Formula, Space group, Theory, E_form [eV atom⁻¹]
Rh1 Si1 Y1 Zn1, "Cmcm, #63", DFT (r2SCAN), -0.77